DFT results

Q: What does r2SCAN give for CrB-type ScSi in Cmcm?
A: The work of adhesion W$_{ad}$ on Cu(111) (r2SCAN) is 1.96 J/m^2, the r2SCAN interface energy with Cu(111) is 0.82 J/m^2 and the wetting ratio W$_{ad}$/2γ with Cu(111) (r²SCAN) is 0.626.

Q: What does r2SCAN give for Mg$_2$Ir$_5$GeB$_2$ in P4/mbm?
A: The work of adhesion W$_{ad}$ on Cu(111) (r2SCAN) is 2.88 J/m^2 and the wetting ratio W$_{ad}$/2γ with Cu(111) (r²SCAN) is 0.919.

Q: What does r2SCAN give for CaNi2P2 in I4/mmm (partner: Cu(111), face: (1 1 0))?
A: The work of adhesion W$_{ad}$ on Cu(111) (r2SCAN) is 2.51 J/m^2.